Simulation summary

DFT-LDA run on Bi2Sb2S3Te3, neutral S vacancy (next to 1 Bi and 2 Sb) in a sheet, 20-atom cell finished: valence band maximum below the vacuum level = 5.04 eV
DD-RSH-CAM run on Cd3MgS3Se (space group Pm, monoclinic), neutral cadmium monovacancy (V_Cd) (site 1 of 3), supercell size: 32 atoms (remark: doubtful) finished: cell spin magnetic moment = 2 μB